ScZrSb<sub>2</sub> (I4<sub>1</sub>/amd) | r²SCAN+rVV10 | interband ε2 (3 eV) 15 | interband ε2 (5 eV) 10
Ta3MnGa2C2 (P3m1) | DFT-r2SCAN | states at Fermi level with spin-orbit coupling 0.35 per eV per atom